With RPBE//rev-vdW-DF2, we obtain for RuOCp adsorbed on Ru(10-15) (remark: the same calculation in rev-vdW-DF2 missed its lab check) a ΔE_f [Ru(s), CH4(g), H2O(g), H2(g) reference] of 5.44 eV.
Calculations on cyclo[C(CH2CH3)CH2CH2CH2CH2]* on Si-terminated NiSi2(111) with RPBE//rev-vdW-DF2 (remark: the same calculation in rev-vdW-DF2 missed its lab check) yield a ΔE_form (ref. CH4(g) and H2(g)) of 6.33 eV.
With rev-vdW-DF2, we obtain for Rh(111) with adsorbed Al(CH3)3Cl (remark: this method missed its lab check; a pose with a barely broken bond is lower; some starts fell apart, so it may be short-lived) a ΔE_f [Al(s), CH4(g), HCl(g), H2(g) reference] of -0.21 eV.
Calculations on CH3C(O)CHC(CH2)O adsorbed on Ni/Si-terminated NiSi(111) with optB88-vdW//rev-vdW-DF2 (remark: the same calculation in rev-vdW-DF2 missed its lab check) yield a formation energy referenced to gas-phase CH4, H2O and H2 of 3.27 eV.
Calculations on Mo(110) with adsorbed MoO(CH3)Cl with optB88-vdW//rev-vdW-DF2 (remark: the same calculation in rev-vdW-DF2 missed its lab check; some starts fell apart, so it may be short-lived) yield a formation energy w.r.t. Mo(s) + CH4(g) + HCl(g) + H2O(g) + H2(g) of -2.25 eV.
Calculations on SiHCl adsorbed on W(110) with optB88-vdW//rev-vdW-DF2 (remark: the same calculation in rev-vdW-DF2 missed its lab check; some starts fell apart, so it may be short-lived) yield a formation energy referenced to gas-phase SiH4, HCl and H2 of -2.69 eV.
With RPBE//rev-vdW-DF2, we obtain for Mo((CH3)3CN) adsorbed on Mo/Si-terminated tetragonal MoSi2(110) (remark: the same calculation in rev-vdW-DF2 missed its lab check) a ΔE_f [Mo(s), CH4(g), NH3(g), H2(g) reference] of 4.89 eV.
With r2SCAN meta-GGA, we obtain for N on O's site in amorphous InGaZnO4 of low density (5.24 g/cm³) (at an O site originally bonded to Zn at 2.02 Å, Zn at 2.04 Å, In at 2.22 Å, In at 2.23 Å, Fermi level at the conduction band minimum, against ½N2 and ½O2) (remark: a learned potential made the glass; not checked against measurements, and a related check on crystals missed; one site in one model; includes a lasting rearrangement of the glass) a ΔE_f (charge +1) of 5.42 eV.
Calculations on CH2 surface species on a Mo5Si3(110) slab with silicon termination with r2SCAN+rVV10//rev-vdW-DF2 (remark: the same calculation in rev-vdW-DF2 missed its lab check) yield a ΔE_form (ref. CH4(g) and H2(g)) of 0.61 eV.
Calculations on atomic H adsorbed on Al-terminated θ-CuAl2(001) precovered with 2.2 acac per nm² (1.83 nm² cell, acac: acetylacetonate) with rev-vdW-DF2 (remark: this method missed its lab check on clean surfaces; the layer has a lower arrangement that the search missed) yield a formation energy with H2(g) as the reference state of -0.29 eV.
With RPBE//rev-vdW-DF2, we obtain for adsorbed SiHOC(CF3)(CHC(CF3)(O)) on Cu(111) (remark: the same calculation in rev-vdW-DF2 missed its lab check) a ΔE_form against gas-phase H2O, CH4, SiH4, HF and H2 of 12.67 eV.
Calculations on interstitial O in a non-crystalline In-Ga-Zn mixed oxide (In:Ga:Zn = 10:1:1 by moles of metal) (at a site where it rests at charge 0 as a peroxide ion, with O bonded to In at 2.12 Å, Ga at 2.15 Å, and O bonded to In at 2.17 Å, In at 2.18 Å, Fermi level at the conduction band minimum, against ½O2) with HSE06 (relaxed in HSE06) (remark: a learned potential made the glass; not checked against measurements, and a related check on crystals missed; one site in one model) yield a ΔE_f (charge 0) of 0.78 eV and a ΔE_f (charge -2) of -0.56 eV.
Calculations on a substitutional fluorine impurity (F_O) in amorphous In-Ga-Zn-O of composition In:Ga:Zn = 1:3:2 (O site with Ga–O = 1.87 Å and In–O = 2.07, 2.07 Å before defect formation, E_F = E_CBM, chemical potentials from ½F2 and ½O2) with HSE06 (relaxed in HSE06) (remark: a learned potential made the glass; not checked against measurements; one site in one model; the ion has left its site, so it's more like an interstitial near a neutral vacancy) yield a ΔE_f (charge -1) of -0.01 eV.
With rev-vdW-DF2, we obtain for SiN adsorbed on Ir(211) (remark: this method missed its lab check) a formation energy referenced to gas-phase NH3, SiH4 and H2 of -1.67 eV.
With DD-PBE0, we obtain for interstitial F in amorphous In-Ga oxide (In:Ga = 1:2) (at a site where it rests at charge -1 as a fluoride ion, with F bonded to In at 2.10 Å, In at 2.10 Å, Fermi level at the conduction band minimum, against ½F2) (remark: a learned potential made the glass; not checked against measurements; one site in one model) a ΔE_f (charge -1) of -3.72 eV.
With r2SCAN+rVV10//rev-vdW-DF2, we obtain for Mo(N(CH3)2)3(NH) adsorbed on Mo/N-terminated β-Mo2N(001) (remark: the same calculation in rev-vdW-DF2 missed its lab check) a ΔE_f [Mo(s), CH4(g), NH3(g), H2(g) reference] of 2.61 eV.
With HISS, we obtain for an interstitially incorporated O2 molecule in amorphous gallium-zinc oxide (Ga:Zn molar ratio of 1:1) (void-adjacent site where it sits as triplet O2 in charge state 0, neither O bonded to a metal, E_F at the CBM, relative to O2 gas) (remark: a learned potential made the glass; not checked against measurements, and a related check on crystals missed; without dispersion; one site in one model) a ΔE_f (charge 0) of 1.03 eV and a ΔE_f (charge -1) of 0.00 eV.
Calculations on one added water molecule (whole or as two hydroxyls) in amorphous In-Ga oxide (In:Ga = 1:1) (at a site beside a void where it rests at charge 0 as two hydroxyls, with O bonded to In at 2.13 Å, In at 2.21 Å, and O bonded to In at 2.13 Å, In at 2.14 Å, Fermi level at the conduction band minimum, against water vapour) with DD-PBE0 (remark: a learned potential made the glass; not checked against measurements, and a related check on crystals missed; without dispersion; one site in one model) yield a ΔE_f (charge 0) of -0.71 eV.
Calculations on an O vacancy near the interface of SiO2 on 4H-SiC(1-100) (3.2 Å into the amorphous SiO2 from interface 2, at a site bonded to 2 Si, Fermi level at the VBM of 4H-SiC, against O2 molecules) with HSE06 hybrid DFT (remark: one site in one model; not checked against measurements) yield a ΔE_f, charge state +1 of 6.70 eV and a ΔE_f, charge state 0 of 6.23 eV.
With HSE06 (relaxed in HSE06), we obtain for nitrogen incorporated in place of oxygen in an amorphous In-Zn-O network (In-to-Zn ratio of 2 to 1) (O site originally coordinated by two Zn (1.96, 2.04 Å) and two In (2.13, 2.20 Å), Fermi level at the CBM, relative to ½N2 and ½O2) (remark: a learned potential made the glass; not checked against measurements, and a related check on crystals missed; one site in one model) a ΔE_f (charge +1) of 5.54 eV, a ΔE_f (charge 0) of 4.96 eV and a ΔE_f (charge -1) of 4.23 eV.
With HISS, we obtain for interstitial hydrogen near the Si3N4/Si(001) heterointerface (4.3 Å into the amorphous Si3N4 from interface 2, bonded to 1 N at charge +1, bonded to 1 Si at charge -1, Fermi level at the VBM of Si, against H2 molecules) (remark: one site in one model; not checked against measurements) a ΔE_f, charge state +1 of -0.73 eV, a ΔE_f, charge state 0 of 2.41 eV and a ΔE_f, charge state -1 of 1.79 eV.
Calculations on surface-bound cyclo-CH(Si)CHCHCHCH on Si-terminated, (210)-oriented TiSi (unit cell with b < c < a) with r2SCAN+rVV10//rev-vdW-DF2 (remark: the same calculation in rev-vdW-DF2 missed its lab check) yield a formation energy referenced to gas-phase SiH4, CH4 and H2 of 6.13 eV.
With DD-PBE0, we obtain for one added water molecule (whole or as two hydroxyls) in amorphous In-Zn oxide (In:Zn = 1:2) (at a site beside a void where it rests at charge 0 as two hydroxyls, with O bonded to Zn at 1.99 Å, In at 2.18 Å, In at 2.36 Å, and O bonded to In at 2.20 Å, In at 2.21 Å, Zn at 2.46 Å, Fermi level at the conduction band minimum, against water vapour) (remark: a learned potential made the glass; not checked against measurements, and a related check on crystals missed; without dispersion; one site in one model) a ΔE_f (charge 0) of -1.19 eV.